DFT results

With r2SCAN+rVV10, we obtain for Cs6Au2HCl3 (C2/m) a field gradient Vzz (H) of 0.01 ×10²¹ V/m², a field gradient's asymmetry (H) of 0.11, a quadrupole coupling size (H) of 0.0007 MHz and a highest NQR line (H) of 0.0005 MHz.
Calculations on Yb2Pb (P63/mmc) with r2SCAN yield an electrons per atom (filled shells, Pb 6p) of 2.9 and a band centre from the Fermi level (filled shells, Pb 6p) of -2.07 eV.
With r2SCAN, we obtain for NiAs-type NiTe (P63/mmc) a permittivity at 633 nm (ε1) of -9.6 and a permittivity at 633 nm (ε2) of 12.
Calculations on SrPd2Ga5 (Immm) with r2SCAN yield a formation energy of -0.56 eV/atom.
Calculations on Mo2Ir5Pd (Amm2) with r2SCAN yield a states at the Fermi level per eV per atom of its element (Mo 4d) of 0.74, a states at the Fermi level per eV per atom of its element (Ir 5d) of 0.59 and a states at the Fermi level per eV per atom of its element (Pd 4d) of 0.50.
Calculations on CuMg5Cl12 (C2/m) with r2SCAN+U+rVV10 yield an other spins edge below the valence band top of 0.22 eV and an other spins edge above the conduction band bottom of 4.46 eV.
With r2SCAN, we obtain for Sc2In3 (P4/m) a nearest neighbours (In–In) of 3.02 Å and a nearest neighbours (Sc–In) of 3.03 Å.
With r2SCAN+rVV10, we obtain for C8H6S2 (P21/c) a mean electron effective mass of 3.00 m_e.
With r2SCAN, we obtain for BaCuSi2P3 (P21/m) a bulk over shear modulus of 1.55, a longitudinal sound speed of 4.51 km/s, a transverse sound speed of 2.66 km/s, a mean sound speed of 2.95 km/s, a Debye temperature of 314 K and a minimum lattice thermal conductivity of 0.70 W/(m K).
With r2SCAN, we obtain for BaPtAl9 (P63/mmc) a nearest neighbours (Pt–Al) of 2.57 Å and a nearest neighbours (Ba–Al) of 3.44 Å.
Calculations on V5W11 (P4/mmm) with r2SCAN yield an electrons per atom (filled shells, V 3d) of 3.9, a band centre from the Fermi level (filled shells, V 3d) of -1.68 eV, an electrons per atom (filled shells, W 5d) of 5.0 and a band centre from the Fermi level (filled shells, W 5d) of -2.56 eV.
With r2SCAN+rVV10, we obtain for BiHfSe (C2/m) a mean Bader basin volume (Bi) of 33.3 Å³, a mean Bader basin volume (Hf) of 15.2 Å³ and a mean Bader basin volume (Se) of 29.1 Å³.
With r2SCAN, we obtain for SnTe3O8 (Ia-3) an energy above hull of 0.0 meV/atom, a cohesive energy of 4.01 eV/atom, a density of 5.86 g/cm³ and a formation energy with spin-orbit coupling of -1.260 eV/atom. Experiment gives SnTe3O8 (Ia-3) a density of 6.02 g/cm³ (cubic, experimental density) and a formation enthalpy of -1642 kJ/mol (cubic, 298 K, transpiration and drop calorimetry).
Calculations on Ba2ZnSi2 (C2/m) with r2SCAN yield an elastic constant (C11) of 58.1 GPa, an elastic constant (C12) of 26.6 GPa, an elastic constant (C13) of 20.9 GPa, an elastic constant (C22) of 66.2 GPa, an elastic constant (C23) of 12.8 GPa and an elastic constant (C33) of 83.2 GPa.
With r2SCAN, we obtain for Sc2HfRh3 (Cmmm) a reflectance (450 nm) of 31 %, a reflectance (550 nm) of 38 %, a reflectance (633 nm) of 50 % and a reflectance (650 nm) of 52 %.
With r2SCAN, we obtain for Ca2YRhO6 (P21/c) a formation energy of -2.54 eV/atom.